Computed values

the aqueous cleavage of the Si-O bond of SiF3-OSiH3 (a cluster model of SiO2) by F⁻, 2 further explicit waters, etchant at 1 mol/L, associative path by r²SCAN-D4/SMD//B3LYP-D4 (remark: this method missed its lab check; no saddle was found, so a constrained structure stands in for it) => ΔG of TS1 for Si-F bond formation at 25 °C with respect to the separate reactants 21.3 kJ mol⁻¹
the aqueous cleavage of the Si-C bond of SiF3-CH2Cl (a cluster model of a low-k film, as made or after a plasma) by HF2⁻, 3 further explicit waters, etchant at 1 mol/L, associative path by LC-ωPBE-D3(BJ)/SMD//B3LYP-D4 (remark: this method missed its lab check; no saddle was found, so a constrained structure stands in for it) => ΔG of TS1 for Si-F bond formation at 25 °C with respect to the separate reactants 31.9 kJ mol⁻¹
aqueous oxidation of the Si-Si bond of SiF-Si across the dimer of a nine-atom cage cut from Si(100) and capped with H (a cluster model of silicon) by HO2⁻, 3 further explicit waters, etchant at 1 mol/L, multistep oxidation by ωB97M-V/C-PCM//B3LYP-D4 (remark: this method missed its lab check; no saddle was found, so a constrained structure stands in for it) => ΔG of TS1 for Si-O bond formation at 25 °C with respect to the separate reactants 32.9 kJ mol⁻¹
aqueous cleavage of the Si-O bond of SiH2(SiH3)-OH (a cluster model of silicon) by acid hydrolysis with H3O⁺, 3 further explicit waters, etchant at 1 mol/L, associative path by LC-ωPBE-D3(BJ)/SMD//B3LYP-D4 (remark: this method missed its lab check; in ωB97M-V/SMD it lies below a neighboring minimum, so is no barrier from that side; probably too high, as the hydronium must stay beside the bond) => G(TS1) − G(separated reactants) for Si–O bond formation with H transfer at 25 °C 37.8 kJ mol⁻¹, free energy of the second transition state (Si–O bond breaking and hydrogen transfer) with respect to the isolated reactants at 25 °C 47.6 kJ mol⁻¹
oxidation of the Si–C bond in Si(OSiH3)2(OH)-CH3 (a cluster model of a low-k organosilicate dielectric) by aqueous H2O2, 3 further explicit waters, etchant at 1 mol/L, multistep oxidation by ωB97M-V/SMD//B3LYP-D4 (remark: this method missed its lab check; in ωB97M-V/SMD it lies below a neighboring minimum, so is no barrier from that side) => G_rel of the 1st TS (Si–O formation with 2-fold H transfer, 25 °C, separated reactants as reference) 97.7 kJ mol⁻¹
wet-etch step in which HBr in water breaks the In-Sb bond of the InSb cluster model In(OH)2(H2O)-SbH2, 3 further explicit waters, etchant at 1 mol/L, its parts already together, a path on which the metal first binds the new group by r²SCAN-D4/SMD//B3LYP-D4 (remark: this method missed its lab check; the vibrations don't confirm a saddle; includes the metal's uptake of water; the metal may hold too few waters) => ΔG of TS1 for In-Br bond formation at 25 °C with respect to the separate reactants -40.2 kJ mol⁻¹
reaction SiH2(SiH3)-SiH3 + OH⁻ (Si-Si cleavage, aqueous, Si cluster model), 1 further explicit water, etchant at 1 mol/L, associative path by ωB97M-V/C-PCM//B3LYP-D4 (remark: this method missed its lab check; the vibrations don't confirm a saddle; with so few waters the separated reactants lie too high, so the etchant seems too reactive) => ΔG of TS1 for Si-O bond formation at 25 °C with respect to the separate reactants 20.7 kJ mol⁻¹
NH3-promoted aqueous Ge-Ge hydrolysis in germanium modeled as the Ge(GeH3)2(OH)-GeH3 cluster, 3 further explicit waters, etchant at 1 mol/L, associative path by ωB97M-V/SMD//B3LYP-D4 (remark: this method missed its lab check; in ωB97M-V/SMD it lies below a neighboring minimum, so is no barrier from that side) => G(TS1) − G(separated reactants) for Ge–O bond formation with H transfer at 25 °C 52.9 kJ mol⁻¹
wet-etch step in which H3PO4 in water breaks the Si-O bond of the SiO2 cluster model Si(OH)2F-OSi(OH)3, 1 further explicit water, etchant at 1 mol/L, associative path by ωB97M-V/C-PCM//B3LYP-D4 (remark: this method missed its lab check; in ωB97M-V/SMD it lies below a neighboring minimum, so is no barrier from that side) => ΔG of TS1 for Si-O bond formation at 25 °C with respect to the separate reactants 11.3 kJ mol⁻¹
the aqueous cleavage of the Ge-O bond of GeH(SiH3)2-OH (a cluster model of SiGe) by HF2⁻, 3 further explicit waters, etchant at 1 mol/L, associative path by PBE0-D3(BJ)/SMD//B3LYP-D4 (remark: this method missed its lab check; no saddle was found, so a constrained structure stands in for it) => ΔG of TS1 for Ge-F bond formation at 25 °C with respect to the separate reactants 49.6 kJ mol⁻¹, relative Gibbs energy of TS3 (Ge-O scission, 25 °C, separated reactants = 0) 33.6 kJ mol⁻¹
the aqueous oxidation of the Si-Si bond of SiF3-SiH3 (a cluster model of silicon) by ClO⁻, 3 further explicit waters, etchant at 1 mol/L, multistep oxidation by DLPNO-CCSD(T)/CBS//B3LYP-D4 plus ωB97M-V/SMD solvation (remark: this method missed its lab check; no saddle was found, so a constrained structure stands in for it) => G(TS1) − G(separated reactants) for Si–O bond formation with H transfer at 25 °C 47.1 kJ mol⁻¹
wet-etch step in which HF in water breaks the In-As bond of the InAs cluster model In(OH)2(H2O)-AsH2, 4 further explicit waters, etchant at 1 mol/L, a path on which the metal first binds the new group by ωB97M-V/SMD//B3LYP-D4 (remark: this method missed its lab check; no saddle was found, so a constrained structure stands in for it; includes the metal's uptake of water; the metal may hold too few waters) => ΔG of TS1 for In-F bond formation at 25 °C with respect to the separate reactants 15.7 kJ mol⁻¹
WO2(OH)-OWO2OH + HF2⁻ + NH4⁺ reaction (aqueous, W-O cleavage, WO3 cluster model), 3 further explicit waters, etchant at 1 mol/L, its parts already together, a path on which the metal first binds the new group by LC-ωPBE-D3(BJ)/SMD//B3LYP-D4 (remark: this method missed its lab check; in ωB97M-V/SMD it lies below a neighboring minimum, so is no barrier from that side; includes the metal's uptake of water; the metal may hold too few waters; forms with a further bridge, which can be much lower, were left out) => G(TS1) − G(separated reactants) for W–F bond formation with H transfer at 25 °C -38.6 kJ mol⁻¹